DFT results

Compound, System, Functional, Remark, "Change in apparent activation energy relative to the clean surface, both measured from the gas phase [eV]"
reaction AlH(CH3)2* → AlH(CH3)* + CH3* on Al-terminated RuAl(100) precovered with 2.5 (EtCp) per nm², periodic surface cell of 1.61 square nanometres, RPBE//rev-vdW-DF2, "the barrier may be too high, as the path starts above the reactants' lowest state; the layer rearranges into a higher form than its reference, and a lower one may exist; the search may have missed a lower arrangement of the layer; the barrier may be too low, as DFT didn't follow the whole path; the clean surface's cell may differ in width", 2.68